Calculated properties

Compound  Symmetry  Theory  Result
Lu2ZnSe4  R-3m  HSE06 hybrid DFT  calculated minimum direct energy gap 2.00 eV; calculated Eg (with SOC) 1.83 eV
BeAl2SiP4  I-4  HSE06 hybrid DFT  valence band complexity factor Nv*K* from HSE06 2.7; HSE06 hole effective mass along the lightest direction 0.57 mₑ; HSE06 hole effective mass along the heaviest direction 0.59 mₑ; minimum vertical separation between the two highest valence bands near the VBM (HSE06) 0.01 eV; assured hole Fermi surface complexity factor (HSE06) 2.7; assured m*_DOS,h (HSE06) 1.11 mₑ
LiAgGa2O4  Pc  HSE06 hybrid DFT  calculated energy gap 2.59 eV
RhCu9Al8  P2/c  r2SCAN meta-GGA  volume per atom 12.8 Å^3/atom